Calculated properties

Crystal & Space group & Case & Theory & Midgap formation energy [eV] \\
\hline
Cd$_3$Te$_2$Se & Cc & Te-on-Cd antisite (TeCd), Wyckoff site 4a, (x, y, z) = (0.0, 0.24, 0.52), atomic chemical potentials minimizing the defect formation energy & r2SCAN+rVV10 with HSE06 band edges & 1.67 \\